DFT results

Q: What does transition-state theory on r2SCAN+rVV10 give for the reaction O-H* + HfCl4 → O-HfCl3* + HCl at a full inhibitor layer of bis(dimethylamino)dimethylsilane (bound by SiMe2(NMe2)2 + H* → SiC4H12N* + C2H7N; 2.1 per nm²) on a-SiO₂ (4.1 OH/nm²) (in-plane cell area 1.45 nm², pressure of the gas 10 Pa) (remark: not checked against measurements; from a constrained structure, not a true saddle; one patch of a glass that a learned potential made; the slab has a lower form; the top may be a constrained point on the way into the layer; with estimated vibrations)?
A: The log10 of the net turnover frequency in s⁻¹ at 150 °C, neglecting competing reactions is 4.1, the log10 of the net turnover frequency in s⁻¹ at 250 °C, neglecting competing reactions is 3.9 and the log10 of the net turnover frequency in s⁻¹ at 350 °C, neglecting competing reactions is 3.4.